Simulation summary

Within HSE06, Rb2SrF2I2 (I4/mmm) is found to have a theoretical smallest direct gap of 5.130 eV. Within HSE06, MnCoPt2Ni2 (P2/m) (remark: doubtful) is found to have a volume of 14 Å³/atom. Within PBEsol, monoclinic Ca2Mg2AgAu3Zn2 (C2) is found to have a formation energy of -0.5 eV/atom. Within r²SCAN, orthorhombic CoPdAs (Pnma) is found to have a formation energy of -0.3 eV/atom.